First-principles data

Compound & System & Theory & Remark & Initial-state chemical shift of the O 1s binding energy from its mean in the defect-free film [eV] & Initial-state chemical shift of the O 1s XPS binding energy from the same atom's defect-free value [eV] \\
\hline
InGaZnO$_{4}$ in a low-density amorphous state at 4.75 g/cm³ & O atom (neighbours Ga at 1.83 Å (which has 4 O), In at 2.08 Å (5 O), Zn at 2.29 Å (5 O); 3.76 Å from the defect) at an O vacancy holding one H (charge -1; as H on metal; the missing O was bonded to 3 In; nearest metals In at 2.0 Å, In at 2.6 Å, In at 2.9 Å, Zn at 3.1 Å and In at 3.6 Å) & DFT-r2SCAN & not checked against measurements; a learned potential made the glass; metals trap two of the electrons, and in HSE06 such forms are almost never as stable as charge +1; without the cell's charged background, about 0.2 eV higher per unit of positive charge; with the core hole its sign may differ & -0.65 & -0.72 \\